Simulation summary

With transition-state theory on HSE06-D3(BJ)//r2SCAN+rVV10 (no better than guessing on published processes), we obtain for the initial uptake of Si2H6 with no inhibitor on Si0.5Ge0.5(100)-(2×1), with one H on each dimer atom versus amorphous SiO2 with 4.1 OH per nm² (precursor at 10 Pa) (remark: r2SCAN+rVV10 missed its lab check on sticking probabilities; first steps on ideal surfaces, not a film's selectivity; one patch of a glass that a learned potential made; the slab has a lower form; this approach missed its lab check on selectivity) a log10 of the uptake rate on H-terminated SiGe over that on SiO2 (400 °C) of -2.7, a log10 of the uptake rate on H-terminated SiGe over that on SiO2 (500 °C) of -2.1 and a log10 of the uptake rate on H-terminated SiGe over that on SiO2 (600 °C) of -1.7. With dielectric-dependent range-separated hybrid r2SCAN, we obtain for Ir on Pd's site in free-standing monolayer PdSe2 (pentagonal) (remark: such values missed their lab check) a transition level above valence band (+1/0) of 0.12 eV, a transition level below conduction band (+1/0) of 2.68 eV, a transition level relative to the vacuum level (+1/0) of -6.17 eV, a transition level above valence band (0/-1) of 1.69 eV, a transition level below conduction band (0/-1) of 1.11 eV and a transition level relative to the vacuum level (0/-1) of -4.61 eV. Calculations on a Hf atom (bonded to 5 O at 1.97 to 2.29 Å and 1 N at 2.75 Å; bonded to the added N; 2.7 Å into the monoclinic HfO2(001) from the electrode's outer plane) at interstitial N (0.4 Å outside the electrode's outer plane) in a stack of (001)-oriented monoclinic HfO₂ between (001)-oriented Ti₃AlC electrodes with PBEsol ΔSCF on r2SCAN geometries (remark: atoms' shifts narrowly missed their lab check; one small model of the interface; the stack's own moments are left out; a final state screened by an electron from the metal, up to 1 eV under the poorly screened one; the oxide's binding energies are probably too high) yield a difference of the Hf 4f binding energy from that of gaseous HfF4 (the solid's counted from the Fermi level, and the gas's from the vacuum level) of -8.73 eV. Calculations on V_N–C_N in sinoite (Si₂N₂O) (charge -1, spin 1/2, about C1 symmetry, nucleus: N with 3 Si at 1.70 to 1.75 Å, 1.75 Å from the atom with the most spin) with DD-PBE0 on HSE06 geometries yield an isotropic ¹⁴N hyperfine coupling a of 26.3 MHz, an axial ¹⁴N hyperfine coupling b (A∥ = a + 2b) of 2.34 MHz, a quadrupole coupling eQVzz/h of ¹⁴N of -2.25 MHz and a net spin on the atom (in its Voronoi cell) of 0.051 electrons. Calculations on the reaction O-H* + HfCp(NMe2)3 → O-Hf(C5H5)(NMe2)2* + HNMe2 (HfCp(NMe2)3 = (cyclopentadienyl)tris(dimethylamido)hafnium) at a full inhibitor layer of trichloro(propyl)silane (bound by Si(nPr)Cl3 + H* → SiC3H7Cl2* + HCl; 2.5 per nm²) on amorphous HfO₂ with 6.7 OH/nm² (1.19 nm² cell, gas at 10 Pa) with transition-state theory on r2SCAN+rVV10 (remark: not checked against measurements; a higher saddle may lie on the way; a spectator ligand has slipped on or left its metal; an unconfirmed saddle; one patch of a glass that a learned potential made; with estimated vibrations) yield a log10 of the net rate per site in s⁻¹, ignoring competing reactions (150 °C) of -30.7, a log10 of the net rate per site in s⁻¹, ignoring competing reactions (250 °C) of -26.2 and a log10 of the net rate per site in s⁻¹, ignoring competing reactions (350 °C) of -23.2. Calculations on the dissociation of adsorbed MoNCl₃ into adsorbed MoNCl₂ and Cl on Mo/N-terminated β-Mo₂N(001) with rev-vdW-DF2 (remark: this method puts whole depositions too far uphill) yield a reaction energy (each species adsorbed separately) of 0.15 eV. Calculations on gaseous Ir(MeCp) (name: (methylcyclopentadienyl)iridium) with binary-encounter-Bethe (BEB) theory on Hartree-Fock orbitals with an ωB97M-V threshold (remark: not checked against measurements; Hartree-Fock's electronic state may differ from DFT's) yield a peak total electron-impact ionization cross section of 20.1 Å² and an electron energy at the peak of the ionization cross section of 72 eV. Calculations on one Fe atom on free-standing graphene with a six-atom hole (one ring) whose 6 rim atoms are replaced by N with rev-vdW-DF2 on r2SCAN+rVV10 geometries (remark: the same calculation in r2SCAN+rVV10 missed its lab check) yield a binding energy (at its deepest site, against the free atom, positive if bound) of 4.36 eV and an energy relative to an adatom on the pristine sheet (at its deepest site) of -3.82 eV. With r2SCAN, we obtain for fluorine solute at the Σ3[11̄0](112) symmetrical tilt grain boundary in body-centered cubic tungsten (most stable interstitial site, one solute atom per 0.74 nm²) (remark: this method missed its lab check) a segregation energy from a substitutional site in bulk W (negative if bound) of -0.94 eV. With HISS + transition-state theory with r2SCAN prefactors, we obtain for an O vacancy in amorphous In-Ga-Zn oxide (In:Ga:Zn = 1:3:2) (168-atom sample no. 8) (remark: a learned potential made the glass; not checked against measurements) a log10 of the defect's diffusivity in cm²/s (at 100 °C, Fermi level at the conduction band minimum, with trapping at charge 0) of -29.3, a log10 of the defect's diffusivity in cm²/s (at 200 °C, Fermi level at the conduction band minimum, with trapping at charge 0) of -23.1, a log10 of the defect's diffusivity in cm²/s (at 300 °C, Fermi level at the conduction band minimum, with trapping at charge 0) of -19.1 and a log10 of the defect's diffusivity in cm²/s (at 400 °C, Fermi level at the conduction band minimum, with trapping at charge 0) of -16.3. Calculations on gaseous In(O)Me⁻ (doublet, anion of: methyloxoindium) with ωB97X-D3(BJ) yield a Hirshfeld charge on the In atom of 0.04 e, a Hirshfeld charge on the O atom of -0.70 e, a Hirshfeld charge on the methyl ligand of -0.34 e, a Hirshfeld spin population on the In atom of 0.53, a Hirshfeld spin population on the O atom of 0.30 and a Hirshfeld spin population on the methyl ligand of 0.17. Calculations on the formation of Ru(C₆H₆)* and chd* from Ru(C₆H₆)(chd)* on the Ru(0001) facet (chd: 1,3-cyclohexadiene) with r2SCAN+rVV10//rev-vdW-DF2 (remark: this method puts whole depositions too far uphill) yield a reaction energy (each species adsorbed separately) of -2.45 eV. With r2SCAN, we obtain for V_Mg–Na_Mg in rock salt MgO (in its lowest form at each charge) (remark: the supercell may bias an open shell's anisotropy; not checked against measurements) a slope of the formation energy with tensile biaxial strain in the (001) plane (charge -1, Fermi level at the valence band top, minimum over orientations) of -97 meV/%, a slope of the formation energy with tensile biaxial strain in the (001) plane (charge -1, Fermi level at the valence band top, maximum over orientations) of -95 meV/%, a slope of the formation energy with tensile strain under uniaxial stress along [110] (charge -1, Fermi level at the valence band top, minimum over orientations) of -60 meV/% and a slope of the formation energy with tensile strain under uniaxial stress along [110] (charge -1, Fermi level at the valence band top, maximum over orientations) of -32 meV/%. Calculations on the gas-phase ligand exchange SiH2I2 + BH3 → SiH3I + BH2I with r2SCAN-D4//ωB97X-D3(BJ) (remark: not checked against measurements) yield a reaction enthalpy at 298 K of -1.3 kJ/mol. With r2SCAN+rVV10, we obtain for wurtzite AlN with Mg on 8.33% of the cation sites and Si on 8.33% of the cation sites ((0001) film at 0% biaxial strain, one quasi-random Al40Mg4Si4N48 cell, single domain) (remark: this method missed its lab check) a piezoelectric constant d33,f of a clamped film (along its normal) of 4.11 pm/V. Calculations on the reaction O-SiH2I* + H2O + H2O → O-SiH2(OH)* + HI + H2O (co-reactant's ligand exchange; following O-H* + SiH2I2 → O-SiH2I* + HI; the grafted Si is bonded to one O of the surface) on hydroxylated α-cristobalite SiO₂(101) with 4.9 single silanols per nm² (1.63 nm² cell) with r2SCAN+rVV10 yield a length of the new Si-O bond in the product of 1.63 Å. With r2SCAN+rVV10, we obtain for a freestanding 10-cation-layer (010) slab cleaved from bulk C2/m β-Ga₂O₃ (indexed on a 12.2 × 3.0 × 5.8 Å cell, bare) (remark: not checked against measurements) a mean bond length of O bound to 2 cations (at the surface) of 1.83 Å, a mean Bader charge of O bound to 2 cations (at the surface) of -1.19 e, a mean bond length of O bound to 3 cations (at the surface) of 1.94 Å and a mean Bader charge of O bound to 3 cations (at the surface) of -1.27 e. Calculations on a Ga atom (bonded to 4 O; 2.93 Å from the defect) at interstitial H (charge -1; as H on metal; nearest metals In at 1.8 Å, In at 2.2 Å, Ga at 2.9 Å, In at 3.0 Å and Zn at 3.7 Å) in amorphous In-Ga-Zn-O (In:Ga:Zn = 3:1:1) with HSE06 on r2SCAN geometries (remark: such values missed their lab check; a learned potential made the glass; usually not the lowest form at this charge; includes a lasting rearrangement of the glass) yield a quadrupole coupling C_Q of ⁷¹Ga of -25.2 MHz. Calculations on a C atom (in C9H17HfN2; bonded to 3 H and N; one of 4 alike) of the adsorbed product of the step N-H* + HfCp(NMe2)3 → N-Hf(C5H5)(NMe2)2* + HNMe2 on β-Si3N4(0001) with 6.0 NH2 and 6.0 NH per nm² (coverage 0.67 per nm²) with PBEsol ΔSCF on r2SCAN+rVV10 geometries (remark: not checked against measurements; the product may have lower forms) yield a core-level C 1s binding-energy shift (relative to C bonded to 3 H and N in gaseous HfCp(NMe2)3) of -0.98 eV. With B3LYP-D4/C-PCM, we obtain for the aqueous cleavage of the Zn-O bond of Zn(OH)(H2O)2-OSn(OH)3 (a cluster model of an oxide of In, Ga, Zn or Sn, such as IGZO or ITO) by water (3 further explicit waters, in pure water, hydrolysis) (remark: this method missed its lab check; the metal has fewer neighbors than in many solids, so may react far more easily than its film; the metal may hold too few waters; ωB97M-V's barriers on metals are below measured ones; forms with a further bridge, which can be much lower, were left out) a Gibbs energy rise at 25 °C (between the two points that set ωB97M-V's barrier) of 32.6 kJ/mol. Calculations on Co5 cluster on Al(111) (unreacted with the surface) with RPBE (remark: the same calculation in r2SCAN+rVV10 missed its lab check; rests on an intact structure that is metastable against reacting with the surface) yield an energy of the heaped or upright form less the flat-lying form of 0.57 eV. With ωB97M-V/C-PCM//B3LYP-D4, we obtain for the aqueous cleavage of the Si-O bond of SiF-O at a corner of the cage Si4O6, whose other corners bear H (a cluster model of SiO2) by HF with H3O⁺ (3 further explicit waters, etchant at 1 mol/L, its parts already together, associative path) (remark: this method missed its lab check; the change with temperature is unreliable) a log10 of the Eyring rate per bond in s⁻¹ (80 °C, 1 mol/L of preassociated etchant) of 2.4. Calculations on an ordered monolayer of the thiol C4H10S (R-SH → RS* + ½ H2, R = butyl) on bare Au(111) substrate (3.92 molecules per nm², 2 per cell) with rev-vdW-DF2 (remark: this kind of calculation missed its lab check; without the metal adatoms that real thiolates bind; without the herringbone reconstruction) yield a monolayer thickness (from the uncoated surface's top atom to the molecules', not counting H) of 5.7 Å. Calculations on randomly placed interstitial O atoms in WSi2 in I4/mmm (3.2 per 100 lattice sites) with PBEsol yield a shortest distance from O to the nearest O of 2.27 Å, a shortest distance from O to the nearest W of 2.04 Å, a shortest distance from O to the nearest Si of 1.68 Å, a shortest distance from W to the nearest W of 2.89 Å, a shortest distance from W to the nearest Si of 2.44 Å and a shortest distance from Si to the nearest Si of 2.41 Å.